Computed values

formula  space group  system  functional  ionization energy [eV]
Mg2SeI2  -  nanosheet  r2SCAN+rVV10  6.47
CsZnAs  C2/m  (010) surface, 10.4 Å film  r2SCAN+SOC  3.40